Computed values

[harmonic transition-state theory on optB88-vdW//rev-vdW-DF2] CH3C(CH3)NH* → CH3C(CH3)N* + H* on W(110) (remark: the same calculation in rev-vdW-DF2 missed its lab check on barriers): log10 of the forward rate constant in s⁻¹ (200 °C) = 7.6, log10 of the forward rate constant in s⁻¹ (300 °C) = 8.6, log10 of the forward rate constant in s⁻¹ (400 °C) = 9.4, log10 of the backward rate constant in s⁻¹ (300 °C, per site at unit coverages) = -1.4, log10 of the reaction probability per collision from the gas (300 °C) = 0.0
[harmonic transition-state theory on rev-vdW-DF2] the reaction SiF* + H* → HF* + Si* on Si-terminated tetragonal MoSi2(112) (remark: this method missed its lab check on barriers; the surface itself rearranges): log10 of the forward rate constant in s⁻¹ (200 °C, per site at unit coverages) = -7.9, log10 of the forward rate constant in s⁻¹ (300 °C, per site at unit coverages) = -4.2, log10 of the forward rate constant in s⁻¹ (400 °C, per site at unit coverages) = -1.6
[harmonic transition-state theory on RPBE//rev-vdW-DF2] decomposition of adsorbed OCCHCO to adsorbed CHCO and adsorbed CO on the Co(0001) surface: log10 of the forward rate constant in s⁻¹ (200 °C) = 11.1, log10 of the forward rate constant in s⁻¹ (300 °C) = 11.5, log10 of the forward rate constant in s⁻¹ (400 °C) = 11.9, log10 of the backward rate constant in s⁻¹ (300 °C, per site at unit coverages) = 1.7
[harmonic transition-state theory on r²SCAN+rVV10//rev-vdW-DF2] formation of AlH2* and Me-amd* from AlH2(Me-amd)* on the IrAl(110) surface terminated by aluminum and iridium, Me-amd: N,N'-dimethylacetamidinate (remark: the same calculation in rev-vdW-DF2 missed its lab check on barriers; a bond is so stretched that an adsorbate may be little more than its pieces; the barrier may be far too high, as the path may not begin at the reactant's lowest pose; DFT didn't follow the whole path): log10 of the forward rate constant in s⁻¹ (200 °C) = -11.2, log10 of the forward rate constant in s⁻¹ (300 °C) = -7.5, log10 of the forward rate constant in s⁻¹ (400 °C) = -4.9, log10 of the backward rate constant in s⁻¹ (300 °C, per site at unit coverages) = 3.2
[harmonic transition-state theory on optB88-vdW//rev-vdW-DF2] decomposition of *CNH to *NH and *C over IrSi(011) with Si termination (axis convention b < a < c) (remark: the same calculation in rev-vdW-DF2 missed its lab check on barriers): log10 of the forward rate constant in s⁻¹ (200 °C) = -10.4, log10 of the forward rate constant in s⁻¹ (300 °C) = -6.3, log10 of the forward rate constant in s⁻¹ (400 °C) = -3.4, log10 of the backward rate constant in s⁻¹ (300 °C, per site at unit coverages) = 9.4
[harmonic transition-state theory on rev-vdW-DF2] the reaction Ru(C2H5)(Cp)* → Ru(C2H5)* + (Cp)* on Ru(10-15) (remark: this method missed its lab check on barriers): log10 of the forward rate constant in s⁻¹ (200 °C) = 11.5, log10 of the forward rate constant in s⁻¹ (300 °C) = 11.8, log10 of the forward rate constant in s⁻¹ (400 °C) = 12.0, log10 of the backward rate constant in s⁻¹ (300 °C, per site at unit coverages) = 7.5
[harmonic transition-state theory on rev-vdW-DF2] Al(CH3CH(CH2)CH3)I dissociation to Al(CH3CH(CH2)CH3) + I on γ-TiAl(110) (Al-terminated, all species adsorbed) (remark: this method missed its lab check on barriers): log10 of the forward rate constant in s⁻¹ (200 °C) = 11.9, log10 of the forward rate constant in s⁻¹ (300 °C) = 12.0, log10 of the forward rate constant in s⁻¹ (400 °C) = 12.1, log10 of the backward rate constant in s⁻¹ (300 °C, per site at unit coverages) = 12.0
[harmonic transition-state theory on r²SCAN+rVV10//rev-vdW-DF2] the reaction H2O* → OH* + H* on Ir(211) (remark: the same calculation in rev-vdW-DF2 missed its lab check on barriers): log10 of the forward rate constant in s⁻¹ (200 °C) = 6.4, log10 of the forward rate constant in s⁻¹ (300 °C) = 7.3, log10 of the forward rate constant in s⁻¹ (400 °C) = 8.0, log10 of the backward rate constant in s⁻¹ (300 °C, per site at unit coverages) = 0.3, log10 of the reaction probability per collision from the gas (300 °C) = -0.3